First-principles data

When cubic SrF2 (at the r2SCAN geometry) is calculated with RPA, the formation energy is -4.2 eV/atom. As measured, it has a formation enthalpy of -289 kcal/mol (298 K). When rock salt NaI is calculated with OFR2, the formation energy is -1.3 eV/atom. In experiments on NaI (Fm-3m), the formation enthalpy is -288 kJ/mol (298 K). We ran DFT (PBE) on eitelite Na2Mg(CO3)2 and found that its formation energy is -1.9 eV/atom. We ran PET-OMATPES (a learned potential that was trained on r2SCAN), at its own relaxed structure and not DFT's on Li2WO4 [R-3] and found that its formation energy is -2.4 eV/atom. As measured, it has a formation enthalpy of -1604 kJ/mol (trigonal). When CrAs [No. 62] is calculated with r2SCAN+D4, the formation energy is -0.5 eV/atom. When scheelite-type PbWO4 [No. 88] is calculated with r2SCAN, corrected for spin-orbit coupling, the formation energy is -2.0 eV/atom. Measurements on it find a formation enthalpy of -268.1 kcal/mol (stolzite). When antifluorite Be2B [No. 225] is calculated with BLYP, the formation energy is 0.0 eV/atom. In experiments on it, the formation enthalpy is -16.7 kcal/mol, or -0.241 eV/atom (298 K). When alpha-Cs3Sb2Cl9 [No. 150] is calculated with HSEsol, the formation energy is -1.5 eV/atom.